Task: estimate the PET-OMAD-S (machine-learned potential) result for a Pb-on-In substitution (site 2 of 3) in In3GaP2As2 (space group P1, triclinic) (1 in 12).
Answer: substitution energy 1.10 eV

Task: estimate the DFT-r2SCAN result for a Ge-on-P substitution (next to 3 Al and 1 In) in CuPt-type InAlP2 (1 in 14) (remark: doubtful: it includes the strain energy of another functional's geometry).
Answer: substitution energy 2.22 eV